At the PBE0-D3(BJ)//ωB97X-D3(BJ) level, the gas-phase dissociative electron attachment e⁻ + Ti(NEtMe)2 → Ti(NEtMe) + NEtMe⁻ (remark: not checked against measurements; a ground state's spin is unsure) shows a thermochemical onset at 0 K of 2.96 eV. According to collision theory for hard spheres 5 Å across, the gas-phase formation of Al(CH3)2I and AlHI2 from AlH(CH3)2 and AlI3 via ligand exchange (remark: not checked against measurements; no saddle was found, and the real rate may be far lower) has a log10 of an upper limit on the rate constant (cm³ molecule⁻¹ s⁻¹) at 100 °C in the high-pressure limit of -9.5, a log10 of an upper limit on the rate constant (cm³ molecule⁻¹ s⁻¹) at 200 °C in the high-pressure limit of -9.5, a log10 of an upper limit on the rate constant (cm³ molecule⁻¹ s⁻¹) at 300 °C in the high-pressure limit of -9.4 and a log10 of an upper limit on the rate constant (cm³ molecule⁻¹ s⁻¹) at 400 °C in the high-pressure limit of -9.4.